Simulation summary

With r2SCAN+rVV10, we obtain for a C atom (in C12H29N3Ta; bonded to 3 H and C; one of 7 alike) of the adsorbed product of the step Ta(NtBu)(NEt2)3 → Ta(NtBu)(NEt2)2* + NEt2* on bare TiN(100) surface (at a coverage of 0.86/nm²) (remark: the product may have lower forms) a smallest bond length d(C–H) of 1.09 Å, a longest C–H bond of 1.10 Å, a bond distance R(C–C) of 1.53 Å and a height above the topmost non-hydrogen atom of the adsorbate-free surface of 2.7 Å.
With LC-ωPBE-D3(BJ)/SMD//B3LYP-D4, we obtain for the rupture of the Ge–N bond of GeF3-NHGe(OH)3 (a molecular model of the oxidised surface of germanium nitride) by the OH⁻ anion in water (associative pathway, 3 additional explicit waters, etchant concentration 1 mol/L) (remark: this method missed its lab check; no saddle was found, so a constrained structure stands in for it) a relative Gibbs energy of TS1 (Ge-O formation, 25 °C, separated reactants taken as zero) of 5.6 kJ mol⁻¹.
With r2SCAN with HSE06 band edges + a polaron self-interaction correction, we obtain for Ca substituting for Si in zircon-type ZrSiO4 (remark: such peaks were too low in GaN) a peak emission energy Eem for electron capture at charge -1 (if radiative) of 2.48 eV.
Calculations on a pair made of Y substituting for Ge and N substituting for O in alpha-quartz germania (charge 0, spin 1, about C1 symmetry, nucleus: O with 1 Ge at 1.71 Å and 1 Y at 2.09 Å, 2.82 Å from the atom with the most spin) with DD-PBE0 on HSE06 geometries yield an isotropic ¹⁷O HFCC of -7.11 MHz, an anisotropic part b of the ¹⁷O hyperfine interaction (A∥ = a_iso + 2b) of -2.45 MHz, an e²qQ/h for ¹⁷O of -5.98 MHz and a spin-up minus spin-down electron count in the atom's Voronoi cell of 0.028 electrons.
With r2SCAN meta-GGA, we obtain for fluorine interstitial (F_i) in a-In-Ga-Zn-O with In:Ga:Zn = 2:1:3 (q = -1, Zn–F–Zn bridging fluoride, bond lengths 2.06 and 2.06 Å) (remark: a learned potential made the glass) a maximum harmonic wavenumber ν̃_max of the defect atoms, host held fixed of 335 cm⁻¹ and a net atomic charge of that F from Bader analysis of -0.81 e.
With r2SCAN meta-GGA, we obtain for an In atom (with a share of the trapped electrons; neighbours O at 2.08, 2.10, 2.12 and 2.22 Å; nearest metal In at 2.99 Å; 1.99 Å from the defect) at an O vacancy with one H 2.5 Å away (charge -1; as H on metal; the missing O was bonded to 4 In; the metals nearest to the vacant site are In at 1.9 Å, In at 2.0 Å, In at 2.0 Å, In at 2.4 Å and In at 3.7 Å) in amorphous oxide with a metal composition of In:Ga:Zn = 4:1:1 (remark: such values missed their lab check, which had only other elements; a learned potential made the glass; the structure isn't a minimum in HSE06; it may ionize in a larger cell; metals trap two of the electrons, and in HSE06 such forms are almost never as stable as charge +1; includes a lasting rearrangement of the glass) a ¹¹⁵In quadrupolar coupling constant C_Q of 170 MHz and an asymmetry parameter η of the electric field gradient tensor of 0.76.
Calculations on titanium disilicide (space group P6_222) (C40 phase, under uniaxial tensile stress along [10-10]) with r2SCAN meta-GGA yield an initial modulus of elasticity of 325 GPa.
With RPBE//rev-vdW-DF2, we obtain for the reaction H2O* → OH* + H* on Rh(111) precovered with 1.3 hfac per nm² (1.57 nm² cell, hfac: hexafluoroacetylacetonate) (remark: any barrier to entering the layer is left out) a transition-state level on the energy profile, with the gas-phase reactant as zero of 0.93 eV.
Calculations on Cd-doped InSb (F-43m, 9.0×10²⁰ cm⁻³, 6.25% of In sites substituted) (periodic dopant array, charge state q = 0, cell fixed to the undoped r2SCAN+rVV10 lattice, no SOC) with TASK on r2SCAN geometries (remark: the same calculation in HSE06 missed its lab check) yield a Burstein–Moss shift ΔEBM (undoped host, rigid bands, same hole concentration) of 0.624 eV, an optical m* (undoped host, RBA, same hole density p) of 0.387 mₑ and an unscreened plasma energy Ep for an equal density of holes in the frozen band structure of the undoped crystal of 1.79 eV.
Calculations on an O atom (bonded to 2 Ga and 2 Zn; 3.52 Å from the defect) at interstitial H (charge -1; as a hydroxyl; nearest metals Zn at 2.5 Å, Ga at 2.5 Å, Zn at 2.6 Å, Zn at 2.7 Å and Zn at 3.0 Å) in non-crystalline Ga-Zn oxide of metal composition Ga:Zn = 1:2 with HSE06 on r2SCAN geometries (remark: such values missed their lab check; a learned potential made the glass; metals trap two of the electrons, and in HSE06 such forms are almost never as stable as charge +1; includes a lasting rearrangement of the glass) yield a NQCC C_Q for ¹⁷O of -3.05 MHz.
Calculations on N diffusion along the coincidence interface of Mo(110) with N-terminated WC-type TaN(0001) (15:14 coincidence cell, rotation angle 0.4°, TaN strained by 1.4% and -0.7%) with RPBE (remark: the same calculation in r2SCAN missed its lab check; an idealized interface) yield an interstitial N migration energy along [-111] of 2.17 eV and an interstitial N migration energy along [1-12] of 2.17 eV.
Calculations on substitutional Cr (Ir site) at the 1/2⟨110⟩ dislocation of 60° character in iridium (space group Fm-3m) (b = 1/2⟨110⟩, line direction ⟨110⟩, slip plane (111), defect spacing of 8.1 Å along the line) with DFT (PBEsol) yield a distance r from the core center, most stable site of 3.2 Å and an excess Voronoi volume of its most stable site in the clean dislocation core of -2.8 %.
With HSE06 hybrid DFT, we obtain for a substitutional Pt atom in cubic diamond (carbon) (charge +1, spin 1/2, about C3v symmetry, nucleus: C with 4 C at 1.50 to 1.56 Å and 1 Pt at 2.52 Å, 1.5 Å from the atom with the most spin, mean of 3 alike) an A_iso(¹³C) of -18.7 MHz, a dipolar ¹³C hyperfine coupling constant T (A∥ = a_iso + 2T) of 1.03 MHz, a spin-up minus spin-down electron count in the atom's Voronoi cell of -0.001 electrons, a site-projected net spin of s character (PAW sphere) of -0.003 electrons and a l = 1 component of the spin population in the atom's PAW sphere of -0.011 electrons.
With r2SCAN meta-GGA, we obtain for platinum dialuminide (space group Fm-3m) (CaF2-type lattice under a superposed hydrostatic pressure of 8 GPa, sheared in the (001) plane in the [110] direction, other stresses relaxed, referenced to the compressed state) (remark: not checked against measurements; in r2SCAN an instability sets in before the peak) an ideal shear strength (first maximum of the true stress) of 9.13 GPa and an engineering shear strain at peak shear stress of 31.5 %.
With DD-r2SCAN, we obtain for Ca on Ga's site next to a vacancy of Ga in β-Ga2O3 (space group C2/m) (on the Ga site with 4 O neighbours at a mean 1.84 Å and the Ga site with 6 O neighbours at a mean 2.00 Å, net spin 1 μB at charge +1 and 2 μB at charge 0) (remark: the same atoms are lower as another defect; the spin is unsure; may be a broken-symmetry spin state; such values missed their lab check) an Eem^vert (e⁻ capture, initial q = +1) of 2.23 eV and an E_opt (vertical), electron photoionization to the conduction band from charge 0 of 5.02 eV.
Calculations on a pair made of In substituting for Ga and Cd substituting for Ga in gallium nitride (charge +1, spin 1, about C1 symmetry, nucleus: Cd with 4 N at 2.11 to 2.20 Å, part of the defect, 2.19 Å from the atom with the most spin) with HSE06 hybrid DFT yield a spin-up minus spin-down electron count in the atom's Voronoi cell of 0.073 electrons, a site-projected net spin of s character (PAW sphere) of -0.034 electrons, a l = 1 component of the spin population in the atom's PAW sphere of 0.047 electrons, a d contribution to the site's PAW-sphere spin magnetisation of 0.078 electrons and a f-orbital spin population in the atom's PAW sphere of 0.006 electrons.
Calculations on InGaZnO4 (R3m) with Se on 11.1% of the Ga sites (1.4×10²¹ cm⁻³) (crystal with Ga and Zn in separate layers, periodic array of neutral dopants, at the undoped r2SCAN lattice, site symmetry m, no spin-orbit coupling) with LAK on r2SCAN geometries (remark: not checked against measurements; another form is close in energy, and other methods may prefer it) yield a calculated band center of the majority-spin Se p states within the gap relative to E_VBM of 0.81 eV, a calculated bottom of the majority-spin Se p level in the gap above the valence band edge of 0.77 eV, a calculated majority-spin Se p gap-level top, E − E_VBM of 0.84 eV, a filling fraction of the majority-spin Se p impurity level within the gap of 100 % and a Se-projected weight of the majority-spin Se p level within the bandgap of 42 %.
Calculations on an In atom (bonded to 5 O and 1 H; to 6 O without the defect; 2.15 Å from the defect) at an O vacancy holding one H (charge +1; as H on metal; the missing O was bonded to 4 In; nearest metals In at 2.0 Å, In at 2.2 Å, In at 2.2 Å, In at 2.3 Å and Ga at 3.3 Å) in amorphous In-Ga-Zn oxide (In:Ga:Zn = 3:2:1) with r2SCAN meta-GGA (remark: such values missed their lab check, which had only other elements; a learned potential made the glass) yield a ¹¹⁵In quadrupolar coupling constant C_Q of 272 MHz and an asymmetry parameter η of the electric field gradient tensor of 0.55.
Calculations on Pt(cyclo-C(CH2)CHCHCHCH)* → Pt* + cyclo-C(CH2)CHCHCHCH* on Pt(111) with r2SCAN+rVV10//rev-vdW-DF2 (remark: this method puts whole depositions too far uphill; an adsorbate's ring lies on the surface, and has nearly left its metal) yield a ΔE_rxn (species adsorbed separately) of -0.19 eV.
With harmonic transition-state theory on RPBE//rev-vdW-DF2, we obtain for TaBr5* + H* → TaBr4* + HBr* on TaSi2(10-12) (Si termination, precovered with 13.8 H per nm²) (slab area 1.53 × 10⁻¹⁴ cm² per cell) (remark: it may split as it lands; the surface itself rearranges; the barrier may be too high, as the path starts above the reactants' lowest state; the layer rearranges into a higher form than its reference, and a lower one may exist; may be too fast, as any rise to the separated fragments isn't counted) a log10 of the forward rate constant in s⁻¹ at 200 °C, per site at unit coverages of -3.3, a log10 of the forward rate constant in s⁻¹ at 300 °C, per site at unit coverages of -0.4 and a log10 of the forward rate constant in s⁻¹ at 400 °C, per site at unit coverages of 1.7.
With r2SCAN + T-matrix and Boltzmann transport, we obtain for W substituting for Si in 3C-silicon carbide (space group F-43m) (defect charge +1, spin moment 1 μB, 1×10²⁰ defects per cm³, phonon-electron scattering not included) (remark: this method missed its lab check on dopants that give free carriers; leaves out scattering by the defect's spin or reorientation; the force constants are rough) a κL (300 K, defect mass perturbation only) of 178 W/(m·K).
Calculations on a regular Si-O bond near the interface of orthorhombic Hf0.5Zr0.5O2(100) on amorphous SiO2 (0.1 Å into the amorphous SiO2 from interface 2, total charge 0, reaction: among the atoms of Si-O + H2, a step that breaks Si-O and H-H and forms Zr-O, Si-H and O-H) with RPBE (remark: one path at one site in one model; not checked against measurements) yield a relative energy of the initial state (zero: separated neutral site and H2 gas molecule) of 0.05 eV and a final-state energy relative to the isolated neutral site and gas-phase H2 of 2.08 eV.
Calculations on the reaction Ti(cyclo[CCHCHCHCH])* → Ti* + cyclo[CCHCHCHCH]* on Al-terminated γ-TiAl(110) precovered with 15.3 Al per nm² (slab area 1.37 × 10⁻¹⁴ cm² per cell) with harmonic transition-state theory on rev-vdW-DF2 (remark: this method missed its lab check on clean surfaces' barriers; the barrier may be far too high, as the path may not begin at the reactant's lowest pose; only an estimate, as no saddle converged) yield a log10 kb (s⁻¹ per site, unit coverages) at 300 °C of 11.1.
With PBEsol ΔSCF on HSE06 geometries, we obtain for an N atom (bonded to 2 Al at 1.89 to 2.15 Å and 2 Ga at 1.94 to 1.96 Å; 3.2 Å from the defect's centre; 0.8 Å into the Al0.25Ga0.75N from the interface at the N face (000-1) of Al0.25Ga0.75N) at an N dangling bond (backed by three Al) (charge 0; spin moment 1 μB; 1.3 Å into the Al0.25Ga0.75N from the interface at the N face (000-1) of Al0.25Ga0.75N) in a stack of Al0.25Ga0.75N(0001) with an overlayer of Al2O3 (remark: atoms' shifts narrowly missed their lab check; one small model of the interface; the glass has partly ordered; the mean of any spin-split line) a N 1s binding energy shift with respect to the same atom without the defect of -0.04 eV.